{"formula": "Sr2WO4S", "sg": "P-1", "xc": "DFT (r2SCAN)", "formation enthalpy [eV atom⁻¹]": -2.72}
{"formula": "Ag2CdSnSe4", "sg": "P-42m", "xc": "DFT (r2SCAN)", "calculated min. direct gap [eV]": 0.14}
{"formula": "ZrBeB", "sg": "P63/mmc", "xc": "DFT (r2SCAN)", "density [g/cc]": 5.24, "formation energy ΔE_cp relative to the most competing phases [meV/atom]": 20, "cohesive energy per atom [eV atom⁻¹]": 5.86, "N(E_F) [per eV per atom]": 0.36}
{"formula": "orthorhombic lanthanum copper oxide", "case": "transition: Néel", "xc": "HSE06 fit to orders", "Néel temperature in the mean-field approximation from a fit to HSE06 energies of magnetic configurations [K]": 588, "HSE06 Weiss constant from a fit to ordered spin states [K]": -713, "magnon bandwidth W from a fit to HSE06 energies of magnetic configurations [meV]": 315, "magnon velocity from HSE06 energy mapping [km s⁻¹]": 120.6}
{"formula": "LiMgCr6GaC3", "sg": "P3m1", "xc": "DFT (r2SCAN)", "maximum atomic magnetic moment μ_max [μB]": 1.95, "magnetization [T]": 0.01, "absolute spin polarisation at the Fermi level [%]": 3}
{"formula": "Co2TiIn", "sg": "P4/mmm", "xc": "DFT (r2SCAN)", "modulus of elasticity in shear [GPa]": 85, "Young's modulus of elasticity [GPa]": 211}
{"formula": "Cu4IrO4", "sg": "Fmmm", "xc": "DFT (r2SCAN)", "density [g/cc]": 8.55, "formation energy ΔE_cp relative to the most competing phases [meV/atom]": 58, "cohesive energy per atom [eV atom⁻¹]": 4.41, "N(E_F) [per eV per atom]": 0.21}
{"formula": "ordered Mg0.5Hg0.5Se", "sg": "I-42d", "case": "light: 638, lifetime: 1, gap: HSE06, bands: semilocal", "xc": "a photovoltaic cell's simulation (drift-diffusion, with HSE06's gap and AMSET on r2SCAN's bands)", "PCE under a 638 nm laser [%]": 47.6, "PV cell open circuit voltage under laser light (λ = 638 nm) [V]": 1.19, "short-circuit current per unit incident power under 638 nm laser illumination [mA/W]": 496, "fill factor under 638 nm laser illumination [%]": 80}